Compound & Space group & System & Theory & Remark & Ionization potential [eV] & measured \\
\hline
YSc4N5 & No. 12 & (100)-oriented surface, 18.8 Å film & DFT (PBE) & - & 3.81 & - \\
α-molybdenum(VI) oxide & No. 62 & two-dimensional (2D) nanosheet, 1 layer & DFT-LDA & - & 8.56 & MoO3 (Pnma): ionisation energy = 9.5 eV \\
Ga2SeS & P3m1 & sheet, 1 layer & revPBE+D3 & doubtful & 6.04 & - \\
MgPb3I8 & No. 10 & two-dimensional (2D) nanosheet, 2 layers & PBE0@PBE & - & 6.92 & - \\
ScAlN2 & Pna21 & (010) surface, 3.4 Å film & DFT (PBEsol) & - & 4.34 & - \\
TiSnSe4 & No. 11 & two-dimensional (2D) nanosheet, 1 layer & DFT-LDA & - & 5.71 & - \\
InGa2AlSb4 & R3m & (11-20) surface, 8.8 Å film & DFT (PBE) & - & 4.58 & - \\
HfZrTi2O8 & No. 44 & (010)-oriented surface, 10.1 Å film & DFT (PBE) & - & 7.11 & - \\
diamond cubic tin & - & (001)-oriented surface, 8.2 Å film, hydrogen-capped & DFT (PBEsol) & - & 4.97 & - \\
Al2NP & No. 156 & (11-20)-oriented surface, 5.2 Å film & DFT (PBE) & - & 5.39 & - \\
CaCN2 (calcium cyanamide) & No. 166 & (11-20)-oriented surface, 3.7 Å film & PBE0@PBE & - & 6.53 & - \\
diamond cubic silicon & - & (001)-oriented surface, 10.9 Å film, hydrogen-capped & DFT (PBE) & - & 5.02 & - \\
low quartz (silicon dioxide) & - & (0001)-oriented surface, 9.2 Å film & HSE03 & - & 9.44 & SiO2 (amorphous): ionisation energy = 9.4 eV \\
GeSb2S2Te2 & No. 160 & two-dimensional (2D) nanosheet, 2 layers & DFT-LDA & doubtful & 6.31 & - \\
wurtzite mercuric sulfide & No. 186 & (11-20)-oriented surface, 6.2 Å film & DFT (PBEsol) & doubtful: the cells may differ in a second way, such as a distortion that only some of them made, so their differences needn't come from the stated change & 5.75 & HgS (phase not stated): ionisation energy = 5.9 eV (photoelectric threshold) \\
Sn3S2Se4 & No. 8 & two-dimensional (2D) nanosheet, 2 layers & HSE06@PBE & doubtful & 6.30 & - \\